Simulation summary

Crystal  System  Theory  Remark  Result
loss of one F atom from adsorbed CH3F to the Al/Ru-terminated RuAl(110) surface, leaving CH3* and F*  -  harmonic transition-state theory on r2SCAN+rVV10//rev-vdW-DF2  the same calculation in rev-vdW-DF2 missed its lab check on barriers; the saddle is mainly another motion than the bond's breaking; the slab's lower magnetic state isn't used; further bonds break past the saddle  log10(k1/s⁻¹), forward step, T = 200 °C 7.7; log10(k1/s⁻¹), forward step, T = 300 °C 8.5; log10(k1/s⁻¹), forward step, T = 400 °C 9.0; log10 of the reverse reaction rate per site in s⁻¹ at unit coverages and 300 °C -4.8; reactive sticking coefficient at 300 °C (log10) -3.0
dissociation of adsorbed Al(C2H5)F into Al(C2H5)* and F* on Al-terminated ZrAl3(110) (D0₂₃ structure)  -  harmonic transition-state theory on RPBE//rev-vdW-DF2  -  log10(k1/s⁻¹), forward step, T = 200 °C 9.6; log10(k1/s⁻¹), forward step, T = 300 °C 10.2; log10(k1/s⁻¹), forward step, T = 400 °C 10.7; log10 of the reverse reaction rate per site in s⁻¹ at unit coverages and 300 °C 10.8
Cl loss from adsorbed SiH3Cl to give SiH3* and Cl* on the Ni/Si termination of NiSi(111) after preadsorption of 1.7 CH2CHCH2/nm²  simulation cell of 1.16 nm² in the surface plane  harmonic transition-state theory on optB88-vdW//rev-vdW-DF2  the same calculation in rev-vdW-DF2 missed its lab check on clean surfaces' barriers  log10(k1/s⁻¹), forward step, T = 200 °C 9.9; log10(k1/s⁻¹), forward step, T = 300 °C 10.3; log10(k1/s⁻¹), forward step, T = 400 °C 10.6; log10 of the reverse reaction rate per site in s⁻¹ at unit coverages and 300 °C -2.3; base-10 logarithm of the reaction probability per incident gas molecule at 300 °C, if not blocked by the layer -2.2
cleavage of the Al–EtCp bond in adsorbed Al(CH$_3$CH(CH$_2$)CH$_3$)2(EtCp) to give Al(CH$_3$CH(CH$_2$)CH$_3$)2* + EtCp* on NiAl(100), Al-terminated  -  harmonic transition-state theory on rev-vdW-DF2  this method missed its lab check on barriers; a bond is so stretched that an adsorbate may be little more than its pieces; an adsorbate's ring lies on the surface, and has nearly left its metal; the path may not begin at the reactant's pose; further bonds break past the saddle  log10(k1/s⁻¹), forward step, T = 200 °C 6.4; log10(k1/s⁻¹), forward step, T = 300 °C 7.5; log10(k1/s⁻¹), forward step, T = 400 °C 8.3
the reaction N2H4* → 2 NH2* on Rh(211) precovered with 5.6 Cl per nm²  1.07 nm² cell  harmonic transition-state theory on RPBE//rev-vdW-DF2  -  log10(k1/s⁻¹), forward step, T = 200 °C 6.3; log10(k1/s⁻¹), forward step, T = 300 °C 7.7; log10(k1/s⁻¹), forward step, T = 400 °C 8.8; log10 of the reverse reaction rate per site in s⁻¹ at unit coverages and 300 °C 2.7
reaction Ru(dmbd)(CO)3* + O* → Ru(CH3C(CH)C(CH2)CH3)(CO)3* + OH* on Ru(10-15)  dmbd: 2,3-dimethylbutadiene  harmonic transition-state theory on rev-vdW-DF2  this method missed its lab check on barriers; the barrier may be far too high, as the path may not begin at the reactant's lowest pose  log10 of the forward rate constant in s⁻¹ at 200 °C, per site at unit coverages -3.5; log10 of the forward rate constant in s⁻¹ at 300 °C, per site at unit coverages -0.5; log10 of the forward rate constant in s⁻¹ at 400 °C, per site at unit coverages 1.6; log10 of the reverse reaction rate per site in s⁻¹ at unit coverages and 300 °C -5.1
the reaction ScCp2Cl* → Sc(cyclo[CCHCHCHCH])CpCl* + H* on Al/Sc-terminated Al3Sc(111) precovered with 5.4 C2H5 per nm²  2.03 nm² cell  harmonic transition-state theory on rev-vdW-DF2  this method missed its lab check on clean surfaces' barriers; the barrier may be too high, as the path starts above the reactants' lowest state; may be too fast, as any rise to the separated fragments isn't counted  log10(k1/s⁻¹), forward step, T = 200 °C -7.8; log10(k1/s⁻¹), forward step, T = 300 °C -4.3; log10(k1/s⁻¹), forward step, T = 400 °C -1.7; base-10 logarithm of the reaction probability per incident gas molecule at 300 °C, if not blocked by the layer -16.4
splitting of adsorbed MoOBr3 into adsorbed MoBr3 and one oxygen adatom on the silicon-terminated (10-11) plane of hexagonal MoSi2  -  harmonic transition-state theory on optB88-vdW//rev-vdW-DF2  the same calculation in rev-vdW-DF2 missed its lab check on barriers; the surface itself rearranges; further bonds break past the saddle  log10(k1/s⁻¹), forward step, T = 200 °C 3.7; log10(k1/s⁻¹), forward step, T = 300 °C 5.3; log10(k1/s⁻¹), forward step, T = 400 °C 6.4; log10 of the reverse reaction rate per site in s⁻¹ at unit coverages and 300 °C 4.7
the reaction Si2Cl6* → 2 SiCl3* on Co/Si-terminated CoSi(100) precovered with 1.9 (EtCp) per nm²  1.56 nm² cell  harmonic transition-state theory on r2SCAN+rVV10//rev-vdW-DF2  the same calculation in rev-vdW-DF2 missed its lab check on clean surfaces' barriers; the barrier may be far too high, as the top wasn't joined to the reactant; no saddle, as the path falls straight to the products; the slab's lower magnetic state isn't used; may be too fast, as any rise to the separated fragments isn't counted  log10(k1/s⁻¹), forward step, T = 200 °C 0.5; log10(k1/s⁻¹), forward step, T = 300 °C 2.4; log10(k1/s⁻¹), forward step, T = 400 °C 3.8; base-10 logarithm of the reaction probability per incident gas molecule at 300 °C, if not blocked by the layer -2.9
bond scission NH3(a) → NH2(a) + H(a) on Mo(321) with an ethylbenzene adlayer of 1.2 molecules/nm²  1.67 nm² cell, PhEt: ethylbenzene  harmonic transition-state theory on r2SCAN+rVV10//rev-vdW-DF2  the same calculation in rev-vdW-DF2 missed its lab check on clean surfaces' barriers  log10(k1/s⁻¹), forward step, T = 200 °C 7.8; log10(k1/s⁻¹), forward step, T = 300 °C 8.5; log10(k1/s⁻¹), forward step, T = 400 °C 9.0; log10 of the reverse reaction rate per site in s⁻¹ at unit coverages and 300 °C -5.8
CCCHO* dissociation to CHCC* + O* at the (100) surface of iridium  -  harmonic transition-state theory on r2SCAN+rVV10//rev-vdW-DF2  the same calculation in rev-vdW-DF2 missed its lab check on barriers  log10(k1/s⁻¹), forward step, T = 200 °C 3.1; log10(k1/s⁻¹), forward step, T = 300 °C 4.9; log10(k1/s⁻¹), forward step, T = 400 °C 6.1; log10 of the reverse reaction rate per site in s⁻¹ at unit coverages and 300 °C 7.7
reaction Hf(CH3)2Cp2* + H* → Hf(CH3)2(Cp)* + CpH* on Hf/N-terminated HfN(100)  -  harmonic transition-state theory on RPBE//rev-vdW-DF2  an adsorbed state has a lower form, perhaps behind a barrier; the saddle is only one stage's, and another may be higher; a lower minimum lies just before the saddle; DFT didn't follow the whole path  log10 of the forward rate constant in s⁻¹ at 200 °C, per site at unit coverages -16.9; log10 of the forward rate constant in s⁻¹ at 300 °C, per site at unit coverages -12.1; log10 of the forward rate constant in s⁻¹ at 400 °C, per site at unit coverages -8.7
CH3Br* → CH3* + Br* on the Si-terminated Mo5Si3(110) surface  -  harmonic transition-state theory on rev-vdW-DF2  this method missed its lab check on barriers  log10(k1/s⁻¹), forward step, T = 200 °C 10.5; log10(k1/s⁻¹), forward step, T = 300 °C 11.1; log10(k1/s⁻¹), forward step, T = 400 °C 11.6; log10 of the reverse reaction rate per site in s⁻¹ at unit coverages and 300 °C -4.3; reactive sticking coefficient at 300 °C (log10) -0.1
SiHN(CH3)2(ads) → N(CH3)2(ads) + SiH(ads) on mixed-terminated (Co/Si) CoSi2(110)  -  harmonic transition-state theory on optB88-vdW//rev-vdW-DF2  the same calculation in rev-vdW-DF2 missed its lab check on barriers  log10(k1/s⁻¹), forward step, T = 200 °C 6.2; log10(k1/s⁻¹), forward step, T = 300 °C 7.2; log10(k1/s⁻¹), forward step, T = 400 °C 8.0; log10 of the reverse reaction rate per site in s⁻¹ at unit coverages and 300 °C 3.9
AlClI* → AlI* + Cl* on the Al-terminated Ni2Al3(10-11) surface  -  harmonic transition-state theory on r2SCAN+rVV10//rev-vdW-DF2  the same calculation in rev-vdW-DF2 missed its lab check on barriers  log10(k1/s⁻¹), forward step, T = 200 °C 10.3; log10(k1/s⁻¹), forward step, T = 300 °C 10.6; log10(k1/s⁻¹), forward step, T = 400 °C 10.9; log10 of the reverse reaction rate per site in s⁻¹ at unit coverages and 300 °C 6.4
the reaction SiHCl3* → SiCl3* + H* on Ru/Si-terminated CsCl-type RuSi(110) precovered with 7.2 Cl per nm²  0.97 nm² cell  harmonic transition-state theory on optB88-vdW//rev-vdW-DF2  the same calculation in rev-vdW-DF2 missed its lab check on clean surfaces' barriers; the layer rearranges into a higher form than its reference, and a lower one may exist; a lower path may have been missed; DFT didn't follow the whole path; may be too fast, as any rise to the separated fragments isn't counted  log10(k1/s⁻¹), forward step, T = 200 °C -0.9; log10(k1/s⁻¹), forward step, T = 300 °C 1.3; log10(k1/s⁻¹), forward step, T = 400 °C 2.9; base-10 logarithm of the reaction probability per incident gas molecule at 300 °C, if not blocked by the layer -10.5
the reaction Mo(NH2)I2* + H* → Mo(NH2)I* + HI* on Mo/N-terminated β-Mo2N(001)  -  harmonic transition-state theory on RPBE//rev-vdW-DF2  the program warned about an electronic state; no saddle, and the path may rise further  log10 of the forward rate constant in s⁻¹ at 200 °C, per site at unit coverages -5.3; log10 of the forward rate constant in s⁻¹ at 300 °C, per site at unit coverages -2.0; log10 of the forward rate constant in s⁻¹ at 400 °C, per site at unit coverages 0.3; log10 of the reverse reaction rate per site in s⁻¹ at unit coverages and 300 °C 11.3
the reaction SiH3Cl* → SiH3* + Cl* on Si-terminated NbSi2(10-12) precovered with 6.5 Br per nm²  1.53 nm² cell  harmonic transition-state theory on RPBE//rev-vdW-DF2  the surface itself rearranges; only an estimate, as no saddle converged; the reactant is unbound in this method, so this means little  log10(k1/s⁻¹), forward step, T = 200 °C -6.0; log10(k1/s⁻¹), forward step, T = 300 °C -3.2; log10(k1/s⁻¹), forward step, T = 400 °C -1.1
CH3CCHC(CH3)O* → CH3C(O)CHCCH2* + H* on Al/Cu-terminated η2-CuAl(001) (axes b < c < a)  -  harmonic transition-state theory on RPBE//rev-vdW-DF2  -  log10(k1/s⁻¹), forward step, T = 200 °C 6.7; log10(k1/s⁻¹), forward step, T = 300 °C 7.8; log10(k1/s⁻¹), forward step, T = 400 °C 8.6; log10 of the reverse reaction rate per site in s⁻¹ at unit coverages and 300 °C 6.9
reaction SiH3N(CH3)2* → N(CH3)2* + SiH3* on Si-terminated PtSi(011) (axes b < a < c) precovered with 3.8 CH3 per nm²  simulation cell of 1.58 nm² in the surface plane  harmonic transition-state theory on optB88-vdW//rev-vdW-DF2  the same calculation in rev-vdW-DF2 missed its lab check on clean surfaces' barriers; may be too fast, as any rise to the separated fragments isn't counted  log10(k1/s⁻¹), forward step, T = 200 °C 8.2; log10(k1/s⁻¹), forward step, T = 300 °C 8.9; log10(k1/s⁻¹), forward step, T = 400 °C 9.4
the reaction Cu(hfac)(cod)* → Cu(cyclo[CH2CH2CHCHCH2CHCHCH])(hfac)* + H* on Al/Cu-terminated θ-CuAl2(101)  cod: 1,5-cyclooctadiene, hfac: hexafluoroacetylacetonate  harmonic transition-state theory on RPBE//rev-vdW-DF2  it probably has a faster way to split; further bonds break past the saddle  log10(k1/s⁻¹), forward step, T = 200 °C -0.8; log10(k1/s⁻¹), forward step, T = 300 °C 1.6; log10(k1/s⁻¹), forward step, T = 400 °C 3.3; reactive sticking coefficient at 300 °C (log10) -15.5